Relaxed structures from a DFT study of the reaction OH* + H2S → SH* + H2O (surface group's replacement) on amorphous InGaZnO4 with 6.9 OH per nm²

They can include metastable forms, forms that only their symmetry keeps from distorting, and reference structures, such as a clean host or a free molecule. Many lattices were held, and may come from another functional. Learned potentials proposed many of the starting structures, and made any amorphous part.

A slab (12 Ga, 16 H, 12 In, 55 O, 1 S and 12 Zn atoms), relaxed in r2SCAN+rVV10 with the first 49 atoms held:
108
Lattice="10.829 0 0 0.3179 10.7511 0 0 0 27.5" pbc="T T F"
H 6.159 1.301 6.038
H 9.985 6.903 6
O 6.706 1.677 6.732
H 1.832 8.44 6.737
O 10.09 6.826 6.95
O 8.868 9.608 7.05
H 6.772 5.285 7.134
O 2.513 8.651 7.381
H 3.297 10.146 7.561
Zn 3.717 7.121 7.902
Zn 6.086 3.032 8.03
O 6.423 4.947 7.963
O 2.601 5.678 8.016
In 7.698 0.346 8.124
Zn 0.766 6.134 8.088
Ga 9.493 8.29 8.071
O 3.888 10.652 8.162
O 5.386 7.717 8.442
O 4.489 2.702 9.114
O 0.259 7.92 9.051
O 1.716 3.176 9.243
Zn 1.709 9.127 9.236
Ga 4.83 9.322 9.173
O 7.258 2.042 9.269
In 2.622 1.39 9.402
H 9.552 5.044 9.396
O 10.501 5.272 9.447
O 8.415 7.617 9.45
O 6.345 10.305 9.376
In 3.377 4.463 9.578
In 6.727 6.307 9.645
O 9.246 10.39 9.787
O 0.994 0.127 9.881
O 3.435 8.628 10.243
In 5.629 1.426 10.6
O 8.09 4.944 10.619
O 4.987 5.459 10.582
Ga 10.218 0.599 10.681
O 9.913 2.411 10.734
Zn 8.079 2.971 10.749
In 10.23 7.105 10.838
In 7.68 9.351 10.783
In 0.573 3.853 10.89
O 3.678 0.929 11.12
O 2.184 5.177 11.183
Zn 4.381 7.154 11.381
O 6.286 7.765 11.385
O 6.467 2.804 11.964
Zn 2.419 8.978 11.968
O 0.567 8.509 11.877
O 6.573 0.067 11.974
O 1.544 2.369 12.13
O 10.4 5.532 12.219
Zn 5.659 4.574 12.311
Ga 8.67 4.977 12.443
O 8.77 8.318 12.433
O 9.958 0.354 12.527
Ga 2.897 1.191 12.87
O 3.311 7.31 12.913
Ga 7.125 7.552 13.111
Ga 10.275 9.341 13.082
O 8.903 3.3 13.224
O 7.168 5.713 13.231
In 2.291 5.418 13.278
O 3.048 10.103 13.33
In 10.759 2.182 13.465
In 6.555 1.27 13.591
O 4.257 4.601 13.699
O 4.461 1.629 13.875
Zn 4.1 8.624 14.15
O 6.003 8.477 14.261
O 1.647 1.339 14.471
O 0.964 4.058 14.546
Ga 4.705 3.204 14.8
O 1.297 6.596 14.797
O 10.82 9.634 14.823
O 7.482 0.033 15.008
O 6.592 2.931 15.041
Ga 8.397 3.344 15.035
H 1.835 7.312 15.214
Zn 1.884 10.305 15.201
O 8.423 7.857 15.351
O 9.756 2.114 15.47
O 9.107 4.908 15.644
Ga 7.132 9.171 15.57
H 4.509 6.074 15.656
O 2.847 8.667 15.691
Zn 9.251 0.315 15.76
Ga 0.226 5.347 15.77
In 1.504 2.545 16.132
Zn 10.336 8.413 16.216
O 3.617 3.08 16.319
Ga 8.535 6.419 16.534
H 3.211 8.519 16.573
H 3.708 3.925 16.814
O 1.362 0.645 17.029
S 4.258 6.067 16.981
O 10.357 6.693 16.965
O 0.961 4.269 17.21
H 5.607 6.048 17.309
O 6.618 9.117 17.322
O 9.881 9.991 17.356
H 0.604 0.406 17.58
H 6.097 9.869 17.618
O 7.222 6.382 17.773
H 6.962 7.313 17.917
H 9.117 9.857 17.928
H 0.508 4.336 18.056

A slab (12 Ga, 16 H, 12 In, 55 O, 1 S and 12 Zn atoms), relaxed in r2SCAN+rVV10 with the first 49 atoms held:
108
Lattice="10.829 0 0 0.3179 10.7511 0 0 0 27.5" pbc="T T F"
H 6.159 1.301 6.038
H 9.985 6.903 6
O 6.706 1.677 6.732
H 1.831 8.44 6.737
O 10.09 6.826 6.95
O 8.868 9.608 7.05
H 6.772 5.285 7.134
O 2.513 8.651 7.381
H 3.297 10.146 7.561
Zn 3.717 7.121 7.902
Zn 6.086 3.032 8.03
O 6.423 4.947 7.963
O 2.601 5.678 8.016
In 7.698 0.346 8.124
Zn 0.766 6.134 8.088
Ga 9.493 8.29 8.071
O 3.888 10.652 8.162
O 5.386 7.717 8.442
O 4.489 2.702 9.114
O 0.259 7.92 9.051
O 1.716 3.176 9.243
Zn 1.709 9.127 9.236
Ga 4.83 9.322 9.173
O 7.258 2.042 9.269
In 2.622 1.39 9.402
H 9.552 5.044 9.396
O 10.501 5.272 9.447
O 6.345 10.305 9.376
O 8.415 7.617 9.45
In 3.377 4.463 9.578
In 6.727 6.307 9.645
O 9.246 10.389 9.787
O 0.994 0.127 9.881
O 3.435 8.629 10.243
In 5.629 1.426 10.6
O 8.09 4.944 10.619
O 4.987 5.459 10.582
Ga 10.218 0.599 10.681
O 9.913 2.411 10.734
Zn 8.079 2.971 10.749
In 10.23 7.105 10.838
In 7.68 9.351 10.783
In 0.573 3.853 10.89
O 3.678 0.929 11.12
O 2.184 5.177 11.183
Zn 4.381 7.154 11.381
O 6.287 7.765 11.385
O 6.467 2.804 11.964
Zn 2.419 8.977 11.968
O 0.568 8.508 11.878
O 6.573 0.068 11.974
O 1.544 2.369 12.13
O 10.399 5.532 12.219
Zn 5.66 4.574 12.31
Ga 8.669 4.977 12.444
O 8.77 8.319 12.431
O 9.958 0.355 12.527
Ga 2.897 1.193 12.869
O 3.311 7.311 12.913
Ga 7.127 7.553 13.114
Ga 10.274 9.342 13.082
O 8.902 3.298 13.222
O 7.168 5.713 13.23
In 2.291 5.419 13.278
O 3.044 10.106 13.329
In 10.759 2.183 13.465
In 6.554 1.273 13.589
O 4.256 4.602 13.697
O 4.46 1.631 13.877
Zn 4.099 8.628 14.146
O 6 8.481 14.258
O 1.647 1.343 14.472
O 0.963 4.061 14.545
Ga 4.704 3.207 14.801
O 1.297 6.599 14.797
O 10.818 9.638 14.823
O 7.483 0.037 15.005
O 6.59 2.933 15.044
Ga 8.395 3.345 15.033
H 1.834 7.316 15.212
Zn 1.882 10.308 15.198
O 8.418 7.857 15.333
O 9.756 2.118 15.471
O 9.106 4.909 15.639
Ga 7.132 9.176 15.563
H 4.494 6.084 15.658
O 2.847 8.672 15.689
Zn 9.251 0.32 15.763
Ga 0.223 5.351 15.768
In 1.499 2.55 16.132
Zn 10.331 8.418 16.212
O 3.614 3.083 16.32
Ga 8.528 6.422 16.52
H 3.208 8.52 16.571
H 3.704 3.928 16.814
O 1.355 0.649 17.027
S 4.248 6.072 16.984
O 10.349 6.698 16.959
O 0.955 4.273 17.211
H 5.597 6.05 17.305
O 6.643 9.119 17.322
O 9.86 9.987 17.355
H 0.604 0.413 17.59
H 6.098 9.853 17.622
O 7.217 6.381 17.761
H 6.958 7.313 17.905
H 9.081 9.847 17.906
H 0.495 4.337 18.053

A slab (12 Ga, 14 H, 12 In, 54 O, 1 S and 12 Zn atoms), relaxed in r2SCAN+rVV10 with the first 49 atoms held:
105
Lattice="10.829 0 0 0.3179 10.7511 0 0 0 27.5" pbc="T T F"
H 6.159 1.301 6.038
H 9.985 6.903 6
O 6.706 1.677 6.732
H 1.831 8.44 6.737
O 10.09 6.826 6.95
O 8.868 9.608 7.05
H 6.772 5.285 7.134
O 2.513 8.651 7.381
H 3.297 10.146 7.561
Zn 3.717 7.121 7.902
Zn 6.086 3.032 8.03
O 6.423 4.947 7.963
O 2.601 5.678 8.016
In 7.698 0.346 8.124
Zn 0.766 6.134 8.088
Ga 9.493 8.29 8.071
O 3.888 10.652 8.162
O 5.386 7.717 8.442
O 4.489 2.702 9.114
O 0.259 7.92 9.051
O 1.716 3.176 9.243
Zn 1.709 9.127 9.236
Ga 4.83 9.322 9.173
O 7.258 2.042 9.269
In 2.622 1.39 9.402
H 9.552 5.044 9.396
O 10.501 5.272 9.447
O 6.345 10.305 9.376
O 8.415 7.617 9.45
In 3.377 4.463 9.578
In 6.727 6.307 9.645
O 9.246 10.389 9.787
O 0.994 0.127 9.881
O 3.435 8.629 10.243
In 5.629 1.426 10.6
O 8.09 4.944 10.619
O 4.987 5.459 10.582
Ga 10.218 0.599 10.681
O 9.913 2.411 10.734
Zn 8.079 2.971 10.749
In 10.23 7.105 10.838
In 7.68 9.351 10.783
In 0.573 3.853 10.89
O 3.678 0.929 11.12
O 2.184 5.177 11.183
Zn 4.381 7.154 11.381
O 6.287 7.765 11.385
O 6.467 2.804 11.964
Zn 2.419 8.977 11.968
O 0.563 8.507 11.884
O 6.584 0.073 11.979
O 1.542 2.361 12.124
O 10.406 5.536 12.22
Zn 5.664 4.574 12.296
Ga 8.678 4.976 12.443
O 9.958 0.343 12.532
O 8.766 8.311 12.463
Ga 2.896 1.194 12.875
O 3.294 7.318 12.903
Ga 7.106 7.54 13.085
Ga 10.281 9.334 13.103
O 8.904 3.284 13.195
O 7.176 5.708 13.225
In 2.29 5.436 13.287
O 3.039 10.107 13.332
In 10.757 2.176 13.456
In 6.54 1.265 13.604
O 4.256 4.618 13.668
O 4.449 1.657 13.898
O 5.994 8.482 14.189
Zn 4.086 8.609 14.162
O 1.635 1.337 14.471
O 0.965 4.077 14.538
Ga 4.734 3.256 14.783
O 1.306 6.62 14.844
O 10.801 9.611 14.859
O 6.603 2.941 15.034
Ga 8.405 3.361 15.006
O 7.433 0.045 15.072
Zn 1.895 10.293 15.21
H 1.856 7.287 15.313
O 9.746 2.121 15.465
O 9.115 4.963 15.518
O 8.322 7.955 15.605
Ga 6.967 9.212 15.588
Zn 9.231 0.312 15.746
Ga 0.195 5.372 15.761
O 2.921 8.688 15.759
In 1.501 2.57 16.112
O 3.627 3.188 16.304
Zn 10.246 8.426 16.293
Ga 8.439 6.363 16.554
H 3.455 8.803 16.557
H 3.718 3.953 16.885
O 1.421 0.681 17.036
O 10.269 6.67 16.991
O 5.817 9.243 17.007
O 0.962 4.297 17.199
H 5.775 10.104 17.433
O 9.986 10.076 17.388
H 0.635 0.429 17.545
S 6.69 5.836 17.789
H 6.225 7.104 17.752
H 0.5 4.355 18.041
H 9.342 10.02 18.1

A slab (12 Ga, 14 H, 12 In, 54 O, 1 S and 12 Zn atoms), relaxed in r2SCAN+rVV10 with the first 49 atoms held:
105
Lattice="10.829 0 0 0.3179 10.7511 0 0 0 27.5" pbc="T T F"
H 6.159 1.301 6.038
H 9.985 6.903 6
O 6.706 1.677 6.732
H 1.831 8.44 6.737
O 10.09 6.826 6.95
O 8.868 9.608 7.05
H 6.772 5.285 7.134
O 2.513 8.651 7.381
H 3.297 10.146 7.561
Zn 3.717 7.121 7.902
Zn 6.086 3.032 8.03
O 6.423 4.947 7.963
O 2.601 5.678 8.016
In 7.698 0.346 8.124
Zn 0.766 6.134 8.088
Ga 9.493 8.29 8.071
O 3.888 10.652 8.162
O 5.386 7.717 8.442
O 4.489 2.702 9.114
O 0.259 7.92 9.051
O 1.716 3.176 9.243
Zn 1.709 9.127 9.236
Ga 4.83 9.322 9.173
O 7.258 2.042 9.269
In 2.622 1.39 9.402
H 9.552 5.044 9.396
O 10.501 5.272 9.447
O 6.345 10.305 9.376
O 8.415 7.617 9.45
In 3.377 4.463 9.578
In 6.727 6.307 9.645
O 9.246 10.389 9.787
O 0.994 0.127 9.881
O 3.435 8.629 10.243
In 5.629 1.426 10.6
O 8.09 4.944 10.619
O 4.987 5.459 10.582
Ga 10.218 0.599 10.681
O 9.913 2.411 10.734
Zn 8.079 2.971 10.749
In 10.23 7.105 10.838
In 7.68 9.351 10.783
In 0.573 3.853 10.89
O 3.678 0.929 11.12
O 2.184 5.177 11.183
Zn 4.381 7.154 11.381
O 6.287 7.765 11.385
O 6.467 2.804 11.964
Zn 2.419 8.977 11.968
O 0.562 8.508 11.884
O 6.578 0.071 11.974
O 1.544 2.362 12.122
O 10.403 5.533 12.219
Zn 5.666 4.576 12.297
Ga 8.676 4.975 12.448
O 9.959 0.346 12.531
O 8.764 8.312 12.462
Ga 2.898 1.193 12.873
O 3.304 7.318 12.908
Ga 7.104 7.546 13.092
Ga 10.276 9.336 13.101
O 8.9 3.284 13.206
O 7.173 5.713 13.227
In 2.3 5.43 13.284
O 3.046 10.105 13.33
In 10.758 2.18 13.453
In 6.553 1.267 13.596
O 4.263 4.61 13.676
O 4.456 1.644 13.896
O 6.002 8.485 14.22
Zn 4.091 8.614 14.165
O 1.637 1.334 14.466
O 0.973 4.068 14.534
Ga 4.734 3.239 14.783
O 1.313 6.611 14.827
O 10.805 9.611 14.852
O 7.475 0.021 15.016
O 6.606 2.932 15.041
Ga 8.409 3.359 15.023
Zn 1.888 10.29 15.197
H 1.855 7.292 15.289
O 9.759 2.124 15.473
O 9.129 4.958 15.526
O 8.341 7.932 15.589
Ga 7.009 9.214 15.608
Zn 9.246 0.314 15.747
O 2.889 8.673 15.743
Ga 0.216 5.365 15.756
In 1.487 2.556 16.114
O 3.623 3.162 16.302
Zn 10.27 8.428 16.291
Ga 8.491 6.362 16.565
H 3.381 8.788 16.569
H 3.705 3.918 16.895
O 1.406 0.665 17.029
O 10.317 6.674 16.99
O 0.977 4.289 17.2
O 9.962 10.067 17.388
H 5.697 10.71 17.427
S 5.817 9.373 17.497
H 0.632 0.416 17.555
O 7.153 5.836 17.638
H 0.496 4.344 18.032
H 6.771 6.565 18.138
H 9.269 10.003 18.053

A slab (12 Ga, 14 H, 12 In, 54 O, 1 S and 12 Zn atoms), relaxed in r2SCAN+rVV10 with the first 49 atoms held:
105
Lattice="10.829 0 0 0.3179 10.7511 0 0 0 27.5" pbc="T T F"
H 6.159 1.301 6.038
H 9.985 6.903 6
O 6.706 1.677 6.732
H 1.831 8.44 6.737
O 10.09 6.826 6.95
O 8.868 9.608 7.05
H 6.772 5.285 7.134
O 2.513 8.651 7.381
H 3.297 10.146 7.561
Zn 3.717 7.121 7.902
Zn 6.086 3.032 8.03
O 6.423 4.947 7.963
O 2.601 5.678 8.016
In 7.698 0.346 8.124
Zn 0.766 6.134 8.088
Ga 9.493 8.29 8.071
O 3.888 10.652 8.162
O 5.386 7.717 8.442
O 4.489 2.702 9.114
O 0.259 7.92 9.051
O 1.716 3.176 9.243
Zn 1.709 9.127 9.236
Ga 4.83 9.322 9.173
O 7.258 2.042 9.269
In 2.622 1.39 9.402
H 9.552 5.044 9.396
O 10.501 5.272 9.447
O 6.345 10.305 9.376
O 8.415 7.617 9.45
In 3.377 4.463 9.578
In 6.727 6.307 9.645
O 9.246 10.389 9.787
O 0.994 0.127 9.881
O 3.435 8.629 10.243
In 5.629 1.426 10.6
O 8.09 4.944 10.619
O 4.987 5.459 10.582
Ga 10.218 0.599 10.681
O 9.913 2.411 10.734
Zn 8.079 2.971 10.749
In 10.23 7.105 10.838
In 7.68 9.351 10.783
In 0.573 3.853 10.89
O 3.678 0.929 11.12
O 2.184 5.177 11.183
Zn 4.381 7.154 11.381
O 6.287 7.765 11.385
O 6.467 2.804 11.964
Zn 2.419 8.977 11.968
O 0.575 8.492 11.893
O 6.551 0.06 11.968
O 1.55 2.363 12.122
O 10.4 5.525 12.222
Zn 5.667 4.583 12.3
O 8.783 8.32 12.4
O 9.98 0.34 12.529
Ga 8.672 4.967 12.451
Ga 2.898 1.197 12.868
O 3.302 7.319 12.916
Ga 7.149 7.565 13.133
Ga 10.276 9.33 13.091
O 8.89 3.245 13.168
O 7.167 5.714 13.226
In 2.3 5.437 13.284
O 3.027 10.111 13.336
In 10.762 2.172 13.44
In 6.54 1.272 13.574
O 4.27 4.627 13.698
O 4.447 1.651 13.889
O 5.974 8.502 14.242
Zn 4.083 8.633 14.154
O 1.641 1.346 14.477
O 0.987 4.078 14.523
Ga 4.724 3.236 14.79
O 1.296 6.624 14.847
O 10.818 9.604 14.844
O 7.543 0.034 14.917
O 6.596 2.921 15.034
Ga 8.396 3.31 14.981
O 8.355 7.846 15.153
Zn 1.871 10.296 15.176
H 1.835 7.303 15.31
O 9.139 4.927 15.377
O 9.776 2.132 15.472
Ga 7.118 9.226 15.52
Ga 0.181 5.362 15.724
Zn 9.271 0.332 15.766
O 2.899 8.699 15.763
In 1.474 2.578 16.11
H 5.81 6.227 16.105
Zn 10.211 8.403 16.221
O 3.604 3.167 16.302
Ga 8.382 6.357 16.266
H 3.31 8.804 16.628
H 3.744 3.875 16.942
O 10.135 6.656 16.919
O 1.327 0.682 17.017
O 0.92 4.315 17.192
S 6.433 5.932 17.266
O 6.673 9.374 17.27
O 9.684 9.948 17.338
H 6.411 8.51 17.619
H 0.644 0.473 17.665
H 8.81 9.832 17.746
H 0.414 4.358 18.009

A slab (12 Ga, 14 H, 12 In, 54 O, 1 S and 12 Zn atoms), relaxed in r2SCAN+rVV10 with the first 49 atoms held:
105
Lattice="10.829 0 0 0.3179 10.7511 0 0 0 27.5" pbc="T T F"
H 6.159 1.301 6.038
H 9.985 6.903 6
O 6.706 1.677 6.732
H 1.832 8.44 6.737
O 10.09 6.826 6.95
O 8.868 9.608 7.05
H 6.772 5.285 7.134
O 2.513 8.651 7.381
H 3.297 10.146 7.561
Zn 3.717 7.121 7.902
Zn 6.086 3.032 8.03
O 6.423 4.947 7.963
O 2.601 5.678 8.016
In 7.698 0.346 8.124
Zn 0.766 6.134 8.088
Ga 9.493 8.29 8.071
O 3.888 10.652 8.162
O 5.386 7.717 8.442
O 4.489 2.702 9.114
O 0.259 7.92 9.051
O 1.716 3.176 9.243
Zn 1.709 9.127 9.236
Ga 4.83 9.322 9.173
O 7.258 2.042 9.269
In 2.622 1.39 9.402
H 9.552 5.044 9.396
O 10.501 5.272 9.447
O 8.415 7.617 9.45
O 6.345 10.305 9.376
In 3.377 4.463 9.578
In 6.727 6.307 9.645
O 9.246 10.39 9.787
O 0.994 0.127 9.881
O 3.435 8.628 10.243
In 5.629 1.426 10.6
O 8.09 4.944 10.619
O 4.987 5.459 10.582
Ga 10.218 0.599 10.681
O 9.913 2.411 10.734
Zn 8.079 2.971 10.749
In 10.23 7.105 10.838
In 7.68 9.351 10.783
In 0.573 3.853 10.89
O 3.678 0.929 11.12
O 2.184 5.177 11.183
Zn 4.381 7.154 11.381
O 6.286 7.765 11.385
O 6.467 2.804 11.964
Zn 2.419 8.978 11.968
O 0.563 8.507 11.885
O 6.583 0.072 11.979
O 1.541 2.361 12.124
O 10.407 5.537 12.22
Zn 5.665 4.573 12.296
Ga 8.679 4.977 12.443
O 9.957 0.344 12.532
O 8.765 8.311 12.465
Ga 2.895 1.194 12.874
O 3.294 7.318 12.903
Ga 7.104 7.54 13.085
Ga 10.281 9.334 13.104
O 8.905 3.286 13.194
O 7.176 5.709 13.225
In 2.29 5.436 13.286
O 3.038 10.106 13.333
In 10.757 2.176 13.456
In 6.538 1.263 13.604
O 4.256 4.618 13.667
O 4.448 1.656 13.899
O 5.992 8.478 14.191
Zn 4.084 8.606 14.165
O 1.634 1.337 14.471
O 0.965 4.076 14.538
Ga 4.734 3.257 14.781
O 1.307 6.618 14.845
O 10.798 9.61 14.86
O 6.602 2.94 15.033
Ga 8.404 3.361 15.004
O 7.428 0.042 15.074
Zn 1.891 10.293 15.21
H 1.854 7.286 15.314
O 9.742 2.118 15.463
O 9.115 4.962 15.517
O 8.318 7.956 15.619
Ga 6.961 9.21 15.593
Zn 9.226 0.311 15.747
Ga 0.196 5.37 15.761
O 2.918 8.689 15.76
In 1.506 2.57 16.111
O 3.629 3.191 16.303
Zn 10.243 8.425 16.297
Ga 8.439 6.359 16.559
H 3.455 8.805 16.557
H 3.718 3.958 16.882
O 1.425 0.682 17.036
O 10.269 6.667 16.993
O 5.808 9.245 17.008
O 0.964 4.296 17.199
H 5.754 10.112 17.423
O 9.988 10.078 17.39
H 0.639 0.432 17.546
S 6.693 5.82 17.793
H 6.224 7.087 17.765
H 0.502 4.355 18.041
H 9.344 10.024 18.102

A slab (12 Ga, 14 H, 12 In, 54 O, 1 S and 12 Zn atoms), relaxed in r2SCAN+rVV10 with the first 49 atoms held:
105
Lattice="10.829 0 0 0.3179 10.7511 0 0 0 27.5" pbc="T T F"
H 6.159 1.301 6.038
H 9.985 6.903 6
O 6.706 1.677 6.732
H 1.831 8.44 6.737
O 10.09 6.826 6.95
O 8.868 9.608 7.05
H 6.772 5.285 7.134
O 2.513 8.651 7.381
H 3.297 10.146 7.561
Zn 3.717 7.121 7.902
Zn 6.086 3.032 8.03
O 6.423 4.947 7.963
O 2.601 5.678 8.016
In 7.698 0.346 8.124
Zn 0.766 6.134 8.088
Ga 9.493 8.29 8.071
O 3.888 10.652 8.162
O 5.386 7.717 8.442
O 4.489 2.702 9.114
O 0.259 7.92 9.051
O 1.716 3.176 9.243
Zn 1.709 9.127 9.236
Ga 4.83 9.322 9.173
O 7.258 2.042 9.269
In 2.622 1.39 9.402
H 9.552 5.044 9.396
O 10.501 5.272 9.447
O 6.345 10.305 9.376
O 8.415 7.617 9.45
In 3.377 4.463 9.578
In 6.727 6.307 9.645
O 9.246 10.389 9.787
O 0.994 0.127 9.881
O 3.435 8.629 10.243
In 5.629 1.426 10.6
O 8.09 4.944 10.619
O 4.987 5.459 10.582
Ga 10.218 0.599 10.681
O 9.913 2.411 10.734
Zn 8.079 2.971 10.749
In 10.23 7.105 10.838
In 7.68 9.351 10.783
In 0.573 3.853 10.89
O 3.678 0.929 11.12
O 2.184 5.177 11.183
Zn 4.381 7.154 11.381
O 6.287 7.765 11.385
O 6.467 2.804 11.964
Zn 2.419 8.977 11.968
O 0.581 8.511 11.879
O 6.64 0.116 11.97
O 1.554 2.385 12.198
O 10.406 5.52 12.215
Zn 5.694 4.591 12.285
Ga 8.672 4.972 12.445
O 8.8 8.299 12.362
O 10.006 0.353 12.531
Ga 2.929 1.265 12.877
O 3.305 7.353 12.922
Ga 10.246 9.326 13.074
O 8.895 3.285 13.22
O 7.16 5.712 13.202
Ga 7.193 7.566 13.191
In 2.314 5.401 13.266
O 2.985 10.158 13.343
In 10.751 2.183 13.518
In 6.606 1.305 13.6
O 4.266 4.611 13.646
O 4.472 1.659 13.905
Zn 4.161 8.747 13.935
O 5.982 8.763 13.994
O 0.961 4.081 14.536
O 1.629 1.365 14.621
O 1.348 6.609 14.73
Ga 4.757 3.269 14.784
O 10.718 9.601 14.814
O 6.615 2.974 15.039
Ga 8.423 3.397 15.048
Zn 1.766 10.278 14.95
O 7.482 0.103 15.103
O 8.082 7.838 15.054
H 1.83 7.321 15.198
O 9.738 2.137 15.494
O 9.14 5.014 15.511
Ga 6.969 9.27 15.485
Ga 0.198 5.455 15.692
Zn 9.265 0.294 15.839
O 2.193 8.772 16.106
In 1.506 2.71 16.185
O 3.661 3.285 16.307
Ga 8.513 6.576 16.33
Zn 10.975 8.618 16.581
H 3.763 4.079 16.846
O 10.299 6.887 16.788
H 2.854 8.925 16.794
O 1.019 4.539 17.18
S 5.642 9.234 17.286
O 10.301 10.217 17.444
O 7.229 6.176 17.525
O 1.276 1.24 17.603
H 5.822 10.538 17.553
H 10.711 0.07 17.713
H 0.512 4.594 17.997
H 6.892 6.959 17.975
H 1.817 1.363 18.389
